Calculated properties

Formula & Space group & Case & Method & Remark & Result \\
\hline
monoclinic HfO2 & - & interstitial rhodium atom, μ_tot(q = +1) = 0 μB, μ_tot(q = 0) = 1 μB & DD-r2SCAN & one charge is never the lowest (negative U) & mass-weighted displacement ΔQ between the charge states (+1/0) 4.98 amu^½ Å; largest displacement of an atom between the charge states (+1/0) 0.39 Å \\
diamond cubic Si & Fd-3m, cubic & selenium–selenium complex (Se_{Si}–Se_{Si}), μ_tot(q = +1) = 1 μB, μ_tot(q = 0) = 0 μB & DD-r2SCAN & - & mass-weighted displacement ΔQ between the charge states (+1/0) 0.49 amu^½ Å; largest displacement of an atom between the charge states (+1/0) 0.02 Å \\
beta-N4Si3 & P6_3/m, hexagonal & tantalum on the silicon site, μ_tot(q = -1) = 0 μB, μ_tot(q = -2) = 1 μB & HISS & the spin is unsure & mass-weighted displacement ΔQ between the charge states (-1/-2) 1.76 amu^½ Å; largest displacement of an atom between the charge states (-1/-2) 0.17 Å \\
4H-SiC & P63mc & Mg on Si's site next to a vacancy of C, on the hexagonal site of Si and the quasi-cubic site of C, net spin 1 μB at charge +1 and 0 μB at charge 0 & HISS & - & mass-weighted displacement ΔQ between the charge states (+1/0) 0.99 amu^½ Å; largest displacement of an atom between the charge states (+1/0) 0.10 Å \\